Task: estimate the r2SCAN+U result for Cs2VF6 (Cmcm).
Answer: shear modulus 13 GPa and elastic modulus 32 GPa

Q: What does r2SCAN+U give for TlCu$_{5}$V$_{3}$O$_{13}$ (P$\bar{1}$)?
A: The shear modulus is 35 GPa and the elastic modulus is 94 GPa.